{"formula": "indium substituting for aluminum near the interface of amorphous Al2O3 on amorphous InGa3Zn2O8", "case": "1.3 Å into the amorphous Al2O3 from interface 2, at a site bonded to 4 O, Fermi level at the VBM of amorphous InGa3Zn2O8, against tetragonal In and fcc Al", "xc": "HISS", "remark": "one site in one model; a hybrid's energy for a metal is a doubtful reference; not checked against measurements", "defect formation energy in charge state 0 [eV]": 4.86}
{"formula": "O vacancy near the interface of ZrO2/SiO2 on Si(001)", "case": "0.8 Å into the amorphous SiO2 from interface 3, the second interface of SiO2 with ZrO2, at a site bonded to 1 Si + 2 Zr, Fermi level at the VBM of Si, against O2 molecules", "xc": "r²SCAN", "remark": "one site in one model; a nearby site is lower; a lower state of another sort isn't counted; not checked against measurements", "defect formation energy in charge state 0 [eV]": 6.18}
{"formula": "OH adsorbed on Mo(321) already carrying 6.3 I adatoms per square nanometre", "case": "lateral cell area: 1.11 nm²", "xc": "r²SCAN+rVV10//rev-vdW-DF2", "remark": "the same calculation in rev-vdW-DF2 missed its lab check on clean surfaces", "ΔE_form (ref. H2O(g) and H2(g)) [eV]": -1.36, "adsorption energy difference from the bare surface (positive if weaker) [eV]": 0.62}
{"formula": "CoCl on Al/Co-terminated CoAl(110) with 14.3 preadsorbed Al atoms/nm²", "case": "lateral cell area: 0.91 nm²", "xc": "r²SCAN+rVV10//rev-vdW-DF2", "remark": "the same calculation in rev-vdW-DF2 missed its lab check on clean surfaces; the surface itself rearranges; an adsorbed state may be short-lived; the slab's lower magnetic state isn't used", "formation energy (reference species: Co(s), HCl(g), H2(g)) [eV]": -0.72}
{"formula": "atomic H adsorbed on Si-terminated CoSi2(111) precovered with 3.4 acac per nm²", "case": "1.49 nm² cell, acac: acetylacetonate", "xc": "optB88-vdW//rev-vdW-DF2", "remark": "the same calculation in rev-vdW-DF2 missed its lab check on clean surfaces; the surface itself rearranges; the layer rearranges into a lower form than its reference", "E_f [reference species: H2(g)] [eV]": -0.20}
{"formula": "interstitial Si near the interface of Si4O5N2 on Si(001)", "case": "1.6 Å into the Si from interface 1, bonded to 5 Si at charge +2, bonded to 4 Si at charge -1, Fermi level at the VBM of Si, against Si", "xc": "r²SCAN", "remark": "one site in one model; the defect moves or rebonds away from this site; its depth differs with its charge; not checked against measurements", "defect formation energy in charge state +2 [eV]": 3.20}
{"formula": "V_Ga near the interface of HfO2 with the (0001) face of GaN", "case": "6.1 Å into GaN from interface 1, Ga-face (0001) GaN against HfO2, site bonded to 4 N, E_F at the GaN VBM, μ_Ga from α-Ga", "xc": "r²SCAN", "remark": "one site in one model; a broken-symmetry spin state; not checked against measurements", "defect formation energy in charge state +1 [eV]": 7.36}
{"formula": "interstitial H atom near the interface of a HfSiO4 layer on Si(001)", "case": "0.1 Å into the Si from interface 1, the upper (001) face of Si against HfSiO4, bonded to 1 O at charge +1, bonded to 1 Si at charge -1, Fermi level at the VBM of Si, against H2 molecules", "xc": "HISS", "remark": "one site in one model; its depth differs with its charge; not checked against measurements", "defect formation energy in charge state -1 [eV]": 1.84}
{"formula": "interstitial O near the interface of amorphous HfO2 on amorphous InGa3Zn2O8", "case": "0.3 Å into the amorphous InGa3Zn2O8 from interface 1, bonded to 1 O + 2 Zn at charge +1, bonded to 2 Hf + 2 Zn at charge -2, Fermi level at the VBM of amorphous InGa3Zn2O8, against O2 molecules", "xc": "r²SCAN", "remark": "one site in one model; not checked against measurements", "defect formation energy in charge state 0 [eV]": 0.48}
{"formula": "atomic C adsorbed on Al/Ru-terminated RuAl(110)", "xc": "optB88-vdW//rev-vdW-DF2", "remark": "the same calculation in rev-vdW-DF2 missed its lab check", "ΔE_form (ref. CH4(g) and H2(g)) [eV]": 1.30}
{"formula": "atomic H adsorbed on Ru(10-15) precovered with 5.9 Si per nm²", "case": "1.35 nm² cell", "xc": "rev-vdW-DF2", "remark": "this method missed its lab check on clean surfaces", "E_f [reference species: H2(g)] [eV]": -0.61, "adsorption energy difference from the bare surface (positive if weaker) [eV]": 0.03}
{"formula": "COOH on PF3-precovered Ir(111) (2.9 PF3/nm²)", "case": "lateral cell area: 1.03 nm²", "xc": "r²SCAN+rVV10//rev-vdW-DF2", "remark": "the same calculation in rev-vdW-DF2 missed its lab check on clean surfaces", "formation energy E_f with respect to gaseous H2O, CH4 and H2 [eV]": 1.01, "adsorption energy difference from the bare surface (positive if weaker) [eV]": -0.04}
{"formula": "H_i defect in amorphous In-Sn-Zn oxide, cation ratio In:Sn:Zn = 3:1:2", "case": "averaged over sites, E_F = CBM, ½H2 reference", "xc": "DD-PBE0", "remark": "a learned potential made the glass; not checked against measurements; some of its traps are shallow in r2SCAN, and may ionise in a larger cell", "formation energy in charge state -1 [eV]": 0.44}
{"formula": "near-interface hydrogen interstitial in a-HfO2/ML-WS2", "case": "0.4 Å into the monolayer WS2 from interface 2, bonded to 1 O at charge +1, bonded to 1 Hf at charge -1, Fermi level at the VBM of monolayer WS2, against H2 molecules", "xc": "HSE06+D3(BJ)", "remark": "one site in one model; not checked against measurements", "defect formation energy in charge state +1 [eV]": -2.39, "defect formation energy in charge state 0 [eV]": 1.82, "defect formation energy in charge state -1 [eV]": 3.19}
{"formula": "self-trapped holes (a peroxide at charge +2) in amorphous In-Zn oxide (In:Zn = 5:1)", "case": "average over VBM sites, E_F at the CBM, referenced to the pristine film", "xc": "HISS", "remark": "a learned potential made the glass; not checked against measurements, and a related check on crystals missed", "formation energy in charge state +2 [eV]": 2.71}
{"formula": "O vacancy in amorphous Sn–Zn–O with a cation ratio Sn:Zn of 1:1", "case": "mean over 3 sampled sites with 1 Sn + 3 Zn around O, Fermi level at the conduction band bottom, relative to ½O2", "xc": "HSE06", "remark": "a learned potential made the glass; not checked against measurements; some of its traps are shallow in r2SCAN, and may ionise in a larger cell", "formation energy in charge state 0 [eV]": 2.79}
{"formula": "C on Si's site near the interface of pseudomorphic Si0.75Ge0.25 on Si(001)", "case": "2.1 Å into the Si0.75Ge0.25 from interface 1, at a site bonded to 4 Si, Fermi level at the VBM of Si0.75Ge0.25, against graphite and Si", "xc": "HSE06", "remark": "one site in one model; not checked against measurements", "defect formation energy in charge state 0 [eV]": 1.56}
{"formula": "AlH(CH3)/Al-terminated Al3Ta(110) with an I precoverage of 5.7 nm⁻²", "case": "lateral cell area: 1.4 nm²", "xc": "RPBE//rev-vdW-DF2", "remark": "the same calculation in rev-vdW-DF2 missed its lab check on clean surfaces; the layer rearranges into a higher form than its reference, and a lower one may exist; an adsorbed state may be short-lived", "E_form (ref. Al(s), CH4(g)) [eV]": 0.51, "adsorption energy difference from the bare surface (positive if weaker) [eV]": 0.13}
{"formula": "SiH3SiH2 adsorbed on Ni-terminated δ-Ni2Si(100) (axes b < a < c) precovered with 13.4 Si per nm²", "case": "lateral cell area: 1.05 nm²", "xc": "optB88-vdW//rev-vdW-DF2", "remark": "the same calculation in rev-vdW-DF2 missed its lab check on clean surfaces; the surface itself rearranges", "ΔE_form (ref. SiH4(g) and H2(g)) [eV]": -1.04}
{"formula": "In-vacancy defect near the interface of pseudomorphically strained In0.5Ga0.5As on InP(001)", "case": "8.1 Å into the In0.5Ga0.5As from interface 1, at a site bonded to 4 As, Fermi level at the VBM of In0.5Ga0.5As, against tetragonal In", "xc": "HISS", "remark": "one site in one model; the defect moves or rebonds away from this site; not converged with the cell's size; a hybrid's energy for a metal is a doubtful reference; not checked against measurements", "defect formation energy in charge state +1 [eV]": 3.34}
{"formula": "F_i defect in amorphous In-Ga-Zn oxide, cation ratio In:Ga:Zn = 3:1:1", "case": "site where it relaxes to a fluoride ion in charge state -1, F coordinated to two In atoms at 2.11 and 2.24 Å, E_F at the CBM, relative to ½F2", "xc": "DD-PBE0", "remark": "a learned potential made the glass; not checked against measurements; one site in one model", "formation energy in charge state -1 [eV]": -3.29}
{"formula": "SiH3SiHSiH3(ads) on Si-terminated t-MoSi2(112) (I precoverage = 5.6 nm⁻²)", "case": "lateral cell area: 1.24 nm²", "xc": "optB88-vdW//rev-vdW-DF2", "remark": "the same calculation in rev-vdW-DF2 missed its lab check on clean surfaces; the surface itself rearranges; the layer rearranges into a higher form than its reference, and a lower one may exist; the search may have missed a lower arrangement of the layer", "ΔE_form (ref. SiH4(g) and H2(g)) [eV]": -0.10, "adsorption energy difference from the bare surface (positive if weaker) [eV]": 1.02}
{"formula": "Al(EtCp)I adsorbed on Al-terminated Ni2Al3(10-11)", "xc": "r²SCAN+rVV10//rev-vdW-DF2", "remark": "the same calculation in rev-vdW-DF2 missed its lab check; some starts fell apart, so it may be short-lived", "E_form using solid Al and CH4, HI and H2 gases as references [eV]": 4.87}
{"formula": "oxygen interstitial close to the amorphous HfO2/amorphous InGaZnO4 interface", "case": "0.7 Å into the amorphous InGaZnO4 from interface 1, bonded to 1 In + 1 O at charge +1, bonded to 1 Ga + 1 In + 1 Zn at charge -2, Fermi level at the VBM of amorphous InGaZnO4, against O2 molecules", "xc": "HSE06", "remark": "one site in one model; not checked against measurements", "defect formation energy in charge state +1 [eV]": -0.61, "defect formation energy in charge state 0 [eV]": 0.84}
{"formula": "F_i defect in amorphous In-Ga-Zn oxide, cation ratio In:Ga:Zn = 4:1:1", "case": "site where it relaxes to a fluoride ion in the -1 charge state, F coordinated to two In (2.15, 2.16 Å) and one Zn (2.48 Å), Fermi level at the CBM, referenced to ½F2", "xc": "DD-PBE0", "remark": "a learned potential made the glass; not checked against measurements; one site in one model; includes a lasting rearrangement of the glass", "formation energy in charge state -1 [eV]": -3.47}
{"formula": "AlHF adsorbate on D0₂₃-type ZrAl3(110), Al termination", "xc": "r²SCAN+rVV10//rev-vdW-DF2", "remark": "the same calculation in rev-vdW-DF2 missed its lab check", "E_form (ref. Al(s), HF(g)) [eV]": -2.16}
{"formula": "H_i near a-SiO2 on β-Ga2O3(-201)", "case": "1.5 Å into the amorphous SiO2 from interface 2, bonded to 1 O at charge +1, bonded to 1 Ga at charge -1, Fermi level at the VBM of β-Ga2O3, against H2 molecules", "xc": "r²SCAN", "remark": "one site in one model; not checked against measurements", "defect formation energy in charge state +1 [eV]": -2.49, "defect formation energy in charge state -1 [eV]": 3.02}
{"formula": "Ge on Si's site near the interface of SiO2 on Si0.5Ge0.5(001) strained to Si", "case": "3.0 Å into the amorphous SiO2 from interface 1, at a site bonded to 4 O, Fermi level at the VBM of Si0.5Ge0.5, against Ge and Si", "xc": "HISS", "remark": "one site in one model; not checked against measurements", "defect formation energy in charge state 0 [eV]": 3.96}
{"formula": "Me-amd adsorbed on Si-terminated NiSi2(111) precovered with 5.2 Cl per nm²", "case": "1.15 nm² cell, Me-amd: N,N'-dimethylacetamidinate", "xc": "RPBE//rev-vdW-DF2", "remark": "the same calculation in rev-vdW-DF2 missed its lab check on clean surfaces", "formation energy E_f with respect to gaseous CH4, NH3 and H2 [eV]": 4.87, "adsorption energy difference from the bare surface (positive if weaker) [eV]": -0.03}
{"formula": "Rh(CH2CHCHCH2)_ads on rhodium (100)", "xc": "rev-vdW-DF2", "remark": "this method missed its lab check", "formation energy (reference species: Rh(s), CH4(g), H2(g)) [eV]": 3.01}
{"formula": "SiH2CH3 adsorbed on Ni/Si-terminated NiSi(111) precovered with 1.9 (EtCp) per nm²", "case": "lateral cell area: 1.54 nm²", "xc": "rev-vdW-DF2", "remark": "this method missed its lab check on clean surfaces", "formation energy E_f with respect to gaseous CH4, SiH4 and H2 [eV]": -0.70}
{"formula": "CH2CCHC(CH2)O adsorbed on Al/Cu-terminated η2-CuAl(001) (axes b < c < a)", "xc": "rev-vdW-DF2", "remark": "this method missed its lab check", "formation energy E_f with respect to gaseous CH4, H2O and H2 [eV]": 4.45}